Computed values

| formula | case | method | remark | segregation energy from a substitutional site in bulk Ir (negative if bound) [eV] |
|---|---|---|---|---|
| P solute at the Σ5(210)[001] STGB in fcc Ir | Ir-site substitution at the site of greatest compression, GB area per solute 0.83 nm² | DFT (r2SCAN) | this method missed its lab check | -0.31 |